Calculated properties

We ran r2SCAN on Pa8Ni6In (R-3, #148) and found that its average volume per atom is 19.6 Å³ per atom.
We ran r2SCAN on RhPd2Zn3 (P4/mmm, #123) (non-spin-polarized) and found that its average volume per atom is 13.7 Å³ per atom.